Crystal, Space group, System, Theory, Remark, Result
"substitutional P (for Sc) at the Al3Sc/wurtzite-AlN (111)/(000-1) coincidence interface, AlN N-terminated", -, "solute occupying an Sc site 2.2 Å from the interface plane, one per 1.16 nm², surface cells matched 4:13, rotated by 13.9°, AlN strained 3.2% and 3.2%", r²SCAN, "not checked against measurements; an idealized interface, with no sites tried inside the AlN; the solute relaxes over 1 Å off that site", segregation energy from a substitutional site in bulk Al3Sc (negative if bound) -1.17 eV
amorphous Ga-Zn-O with Ga:Zn = 1:5, -, "Zn atom (bonded to 5 O; 3.54 Å from the defect) at interstitial H (charge +1; as a hydroxyl; nearest metals Zn at 2.4 Å, Zn at 2.5 Å, Zn at 2.5 Å, Zn at 2.6 Å and Zn at 2.8 Å)", r²SCAN, "not checked against measurements; a learned potential made the glass; includes a lasting rearrangement of the glass; without the cell's charged background, about 0.2 eV higher per unit of positive charge; with the core hole its sign may differ", initial-state Zn 1s binding-energy shift (relative to its element's mean in the defect-free film) 0.16 eV; initial-state Zn 1s binding-energy shift (relative to the same atom without the defect) -0.01 eV
Ni3Si, Pm-3m, "argon interstitial defect (Ar_i), another low site, Ar takes a site of Si and pushes that atom out, Ar next to 11 Ni and 2 Si, host Si/Ni displaced off the lattice sites, 0.51 Å from the nearest ideal Si site", RPBE on rescaled r2SCAN geometries, "not checked against measurements; the lowest interstitial has a host atom off its site, which may take a high barrier to reach; the small cell strains the interstitial, raising its energy", "relative energy (above r2SCAN's most stable site, which has Ar next to 11 Ni and 1 Si, one Si atom moved from its own site to a site of Ni, host Ni displaced off the lattice sites; without zero-point energy) 0.01 eV"
alpha-quartz SiO2, -, "defect pair of a substitutional sulfur impurity at the oxygen site and a hydrogen interstitial defect (S_O–H_i), charge 0, spin 1/2, about C1 symmetry, nucleus: O with 2 Si at 1.61 Å, 2.57 Å from the atom with the most spin", PBEsol on HSE06 geometries, this charge is never the stable one, isotropic ¹⁷O hyperfine coupling a -7.99 MHz; axial ¹⁷O hyperfine coupling b (A∥ = a + 2b) -3.42 MHz; quadrupole coupling eQVzz/h of ¹⁷O -5.29 MHz; net spin on the atom (in its Voronoi cell) 0.021 electrons
the gas-phase dissociation Mo(vtms)(CO)5 → Mo(CO)5 + SiMe3(vinyl), -, vtms: vinyltrimethylsilane, B2GP-PLYP-D3(BJ)//ωB97X-D3(BJ), not checked against measurements, bond dissociation energy at 0 K 1.39 eV
β-Si3N4(0001) slab capped with 6.0 OH/nm² and 6.0 NH/nm², -, "etch step (*N)SiF3 + HF(g) + HF(g) → *NH + HF(g) + SiF4(g) (HF breaking the last Si-N back bond, with a second HF as the proton's relay; once the site has reacted with 2 HF), simulation box with 1.50 nm² in-plane area", HSE06-D3(BJ)//r2SCAN+rVV10 with a CCSD(T) cluster correction, "not checked against measurements; the adsorbed state has already changed a bond; the surface is metastable, as it has a lower form", co-adsorption energy of both molecules before reaction (negative if bound) -0.98 eV
Ge_2Si≡Ge• near SiO2 on relaxed Si0.25Ge0.75(001), -, "0.5 Å into the Si0.25Ge0.75 from interface 2, total charge 0, reaction: Ge• + H2O → Ge-OH + H", r2SCAN+rVV10 + transition-state theory with a kT/h prefactor, "one path at one site in one model; the released atom ends up bonded, not free; an end point may not be fully relaxed; more than one step, with one saddle converged; not checked against measurements", log10 of the zero-point-corrected forward rate per second (at 125 °C) -7.3; log10 of the zero-point-corrected forward rate per second (at 400 °C) 1.2
beta-Ga2O3, C2/m, "In on Ga's site next to interstitial O, in its lowest form at each charge", r²SCAN, the pair may not be bound; not checked against measurements, relaxation volume (charge 0) 15.6 Å³; slope of the formation energy with tensile biaxial strain in the (001) plane (charge 0) -216 meV/%; slope of the formation energy with tensile strain under uniaxial stress along [100] (charge 0) -17 meV/%